{"formula": "O vacancy near the interface of nitrided SiO2 on 4H-SiC(11-20)", "case": "a-SiO₂ side, 4.6 Å from interface 1, site with 2 Si nearest neighbors", "xc": "HSE06 hybrid DFT", "remark": "one site in one model; one charge is only metastable; this method missed its lab check; includes rebonding", "fixed-geometry +1 → 0 level above the valence-band edge of 4H-SiC [eV]": 3.56, "Franck-Condon relaxation energy in charge state 0 after the vertical transition from +1 [eV]": 4.78, "offset ΔQ of the potential energy minima in the configuration coordinate diagram, +1/0 [amu^½ Å]": 11.2}
{"formula": "C at an interstitial site near the interface between (0001)-oriented 4H-SiC and its Al₂O₃ overlayer", "case": "depth 0.6 Å in the amorphous Al₂O₃ from interface 2 with the C-face (0001̄) 4H-SiC, bonds to 1 C and 1 O when charged +2, to 1 Al, 1 C and 1 O when charged -4", "xc": "HSE06 hybrid DFT", "remark": "one site in one model; a metastable level; this method missed its lab check", "fixed-geometry +2 → +1 level above the valence-band edge of 4H-SiC [eV]": 2.69, "Franck-Condon relaxation energy in charge state +1 after the vertical transition from +2 [eV]": 1.90, "offset ΔQ of the potential energy minima in the configuration coordinate diagram, +2/+1 [amu^½ Å]": 2.2}